Computed values

We ran r2SCAN ΔSCF on an arsenic–carbon defect pair (As_Si–C_Si) in α-quartz silicon(IV) oxide [P3221, #154] (charge +1, atom: C with 3 O at 1.28 to 1.29 Å, part of the defect) (remark: such values missed their lab check) and found that its core-level C 1s binding-energy shift (relative to C on Si's site at charge 0) is 0.92 eV, its initial-state part of the C 1s shift (relative to C on Si's site at charge 0) is 1.07 eV and its final-state (screening) part of the C 1s shift (relative to C on Si's site at charge 0) is -0.15 eV. When a C atom (in C2H6Al; bonded to 3 H and Al) of reacted AlMe3 (split into C2H6Al (on O and Ru) and CH3 (on Ru)) on 0.25 ML O(hcp)/Ru(0001)-(2×2) (adsorbate coverage of 0.99 per nm²) is calculated with r2SCAN ΔSCF on r2SCAN+rVV10 geometries (remark: not checked against measurements; other products may be lower), the core-level C 1s binding-energy shift (relative to C bonded to 3 H and Al in gaseous AlMe3, after adding the adsorbate-free surface's work function) is -0.79 eV, the initial-state part of the C 1s shift (relative to C bonded to 3 H and Al in gaseous AlMe3, after adding the adsorbate-free surface's work function) is 0.98 eV and the final-state (screening) part of the C 1s shift (relative to C bonded to 3 H and Al in gaseous AlMe3, after adding the adsorbate-free surface's work function) is -1.77 eV. When a C atom (bonded to 3 H and Al; one of 2 alike) of intact adsorbed AlMe3 on amorphous Al2O3 with a surface fluorine density of 7.2 nm⁻² (adsorbate coverage of 0.90 per nm²) is calculated with r2SCAN ΔSCF on r2SCAN+rVV10 geometries (remark: not checked against measurements; one small patch, and a learned potential made the glass; the surface is metastable, as it has a lower form; partly dissociated, with a bond stretched by over 18%; at best metastable, as a reacted form is lower; a bond of the surface opens), the core-level C 1s binding-energy shift (relative to C bonded to 3 H and Al in gaseous AlMe3) is 0.30 eV, the initial-state part of the C 1s shift (relative to C bonded to 3 H and Al in gaseous AlMe3) is 1.00 eV and the final-state (screening) part of the C 1s shift (relative to C bonded to 3 H and Al in gaseous AlMe3) is -0.70 eV. We ran PBEsol ΔSCF on r2SCAN+rVV10 geometries on a C atom (in CH3; bonded to 3 H, and to Si of the surface) of reacted GaMe3 (split into C2H6Ga (on Si) and CH3 (on Si)) on bare Si(100), with buckled dimers (p(2×2)) (coverage 0.85 per nm²) (remark: not checked against measurements; other products may be lower) and found that its core-level C 1s binding-energy shift (relative to C bonded to 3 H and Ga in gaseous GaMe3) is -0.81 eV. We ran RPBE ΔSCF on r2SCAN+rVV10 geometries on a C atom (in C5HF6O2; bonded to H and 2 C) of reacted hexafluoroacetylacetone (enol) (split into C5HF6O2 (on Mo) and H (on O)) on (110) surface of molybdenum with a 2×1 superstructure of oxygen in threefold hollows at half-monolayer coverage (adsorbate coverage of 0.89 per nm²) (remark: not checked against measurements; other products may be lower) and found that its core-level C 1s binding-energy shift (relative to C bonded to H and 2 C in gaseous Hhfac, after adding the adsorbate-free surface's work function) is -2.54 eV. When a C atom (bonded to 3 H and N; one of 9 alike) of intact adsorbed Ta(NMe2)5 on bare Rh(111) (coverage 1.01 per nm²) is calculated with RPBE ΔSCF on r2SCAN+rVV10 geometries (remark: not checked against measurements; at best metastable, as a reacted form is lower; the hole is probably overscreened in this small cell; a charge-transfer final state, so the main line may lie higher), the core-level C 1s binding-energy shift (relative to C bonded to 3 H and N in gaseous Ta(NMe2)5, after adding the adsorbate-free surface's work function) is 0.06 eV. When a C atom (bonded to 2 O and C) of intact adsorbed acetic acid on clean (110) surface of GaAs (adsorbate coverage of 0.74 per nm²) is calculated with PBEsol ΔSCF on r2SCAN+rVV10 geometries (remark: not checked against measurements; less sure, as electrons probably drifted into a level that the hole pulls down), the core-level C 1s binding-energy shift (relative to C bonded to 2 O and C in gaseous AcOH) is -1.81 eV. When a C atom (in C5H7O2; bonded to O and 2 C; one of 2 alike) of reacted acetylacetone (enol) (split into C5H7O2 (on Hf) and H (on O)) on surface-hydroxylated m-HfO2(-111) (2.3 OH_t and 2.3 OH_br per nm²) (adsorbate coverage of 0.76 per nm²) is calculated with HSE06 ΔSCF on r2SCAN+rVV10 geometries (remark: not checked against measurements; other products may be lower; less sure, as electrons probably drifted into a level that the hole pulls down), the core-level C 1s binding-energy shift (relative to C bonded to O and 2 C in gaseous Hacac, 1.31, 1.38 and 1.49 Å from its heavy neighbours) is -0.55 eV. We ran PBEsol ΔSCF on r2SCAN+rVV10 geometries on a C atom (in C2H7AlN; bonded to 3 H and C) of the adsorbed product of the step N-AlEt2* + NH3 → N-AlEt(NH2)* + C2H6 (earlier: AlEt3 monomer binds at N-H and loses Et as C2H6) on β-Si3N4(0001) termination carrying 6.0 NH2 + 6.0 NH per nm² (adsorbate coverage of 0.67 per nm²) (remark: not checked against measurements; the product may have lower forms) and found that its core-level C 1s binding-energy shift (relative to C bonded to 3 H and C in gaseous AlEt3) is -1.35 eV. We ran r2SCAN ΔSCF on r2SCAN+rVV10 geometries on a C atom (in C2H6N; bonded to 3 H and N; one of 2 alike) of the adsorbed product of the step SiMe3* → SiMe2* + Me* (earlier: SiMe3(NMe2) dissociates at its bond to NMe2) on bare Ir(111) (coverage 0.98 per nm²) (remark: not checked against measurements; the product may have lower forms) and found that its core-level C 1s binding-energy shift (relative to C bonded to 3 H and N in gaseous SiMe3(NMe2), after adding the adsorbate-free surface's work function) is -0.69 eV, its initial-state part of the C 1s shift (relative to C bonded to 3 H and N in gaseous SiMe3(NMe2), after adding the adsorbate-free surface's work function) is 1.99 eV and its final-state (screening) part of the C 1s shift (relative to C bonded to 3 H and N in gaseous SiMe3(NMe2), after adding the adsorbate-free surface's work function) is -2.68 eV.